Calculated properties

Crystal, Symmetry, Case, Method, Remark, Result
diamond cubic elemental silicon, "Fd-3m, cubic", "Pt_Si–As_Si complex, lowest-energy configuration for each charge state", HSE06 hybrid DFT, -, "algebraically smallest eigenvalue of P_ij, the elastic dipole tensor, in the 0 charge state (positive if the crystal expands) -8.1 eV; intermediate eigenvalue of the elastic dipole tensor in charge state 0 (positive for lattice expansion) -0.6 eV; largest principal value of the elastic dipole tensor in charge state 0 (positive for lattice expansion) 9.3 eV"
tetragonal (P42/nmc) Hf0.5Zr0.5O2 with Tb on 18.8% of the cation sites and compensating vacancies on 4.69% of the O sites, -, "stress-free, one quasi-random Hf13Zr13Tb6O61 cell", r2SCAN+rVV10, "this method missed its lab check; the tetragonal cell is distorted, and is tetragonal only on average; nearer to cubic than to tetragonal", mean static dielectric constant at fixed strain 29.6; lowest principal static dielectric constant at constant strain 26.4; intermediate principal value of the clamped static dielectric tensor 28.2; highest principal static relative permittivity at constant strain 34.3